Simulation summary

compound; space group; case; theory; remark; result
Ba1 La1 Mg4; F-43m, no. 216; -; AM05; -; volume 29.9 Å³/atom
Sr2CuAg3Te4; C222; -; PET-OMat-S (machine-learned potential); -; "highest zone-centre vibration of the computed cell 129.4 cm⁻¹; energy of mixing from SrAg2Te2 and SrCu2Te2 in the I4/mmm structure 13.53 meV/atom"
Ag1 Ba1 Si3; I4mm, no. 107; -; SevenNet-0 (machine-learned potential); -; formation energy -0.20 eV/atom
D022 VAl3; -; [100] axis strained uniaxially by -1.6%; PBEsol+DMFT; -; "largest lasting moment of a d shell in the paramagnet 0.168 μB; largest instantaneous moment of a d shell 1.840 μB; mass enhancement of the quasiparticles 1.249"
ordered In0.5Al2.5N2P; P3m1, no. 156; at the lattice parameters of GaAl5N4P2; r2SCAN meta-GGA; -; "mean distance to the nearest neighbour 1.981 Å; mean distance from the In site to its 4 nearest neighbours 2.323 Å"
La2 Mg2 Pd1; I4/mmm, no. 139; -1.5% equibiaxial strain in (001); r2SCAN meta-GGA; -; strain normal to the (001) plane 1.497 %
BiTlF6; R-3; -; PET-MAD-S 1.6 (machine-learned potential); doubtful: it relaxed to a cell whose proportions differ from the given one's by over 8%; volume 16.8 Å³/atom
ordered AgBr0.25Cl0.75; Amm2, no. 38; -; DFT (PBEsol); doubtful; "mean electronic relative permittivity 4.166; long-wavelength refractive index (mean over directions) 2.041"
zinc-blende MgSe; -; -1.2% equibiaxial strain in (111); TM; -; "energy relative to the unstrained cell 2.084 meV/atom; mean in-plane stress, positive in tension -1.073 GPa"
Ag1 Nb2 Ru1; P4/mmm, no. 123; -; DFT-LDA; -; lowest optical phonon at the zone centre (negative if imaginary) 126.2 cm⁻¹
BaRuNiAs2; I-4m2; -; HSEsol+SOC; -; volume 19.6 Å³/atom
In2 O7 Ti2; C2/m, no. 12; -; optB88-vdW; -; volume 14.2 Å³/atom